First-principles data

| formula | symmetry | functional | hole drift mobility μ computed using AMSET at a carrier density of 10¹⁹ cm⁻³ and 600 K [cm²/(V s)] |
|---|---|---|---|
| SiS2 | P2_1/c, #14 | AMSET without the carriers' screening of phonons (r²SCAN's bands fitted to HSE06's, with spin-orbit coupling) | 2 |